- Fe3PtAl4 [P4/mmm]: PBEsol+DMFT largest local d moment surviving at long times in the paramagnet 0.491 μB, maximum instantaneous local moment of a d shell 1.702 μB
- Ta2N [P-31m], Mo substituting for Ta, 1 in 18: PBEsol+DMFT largest local d moment surviving at long times in the paramagnet 0.133 μB, maximum instantaneous local moment of a d shell 1.743 μB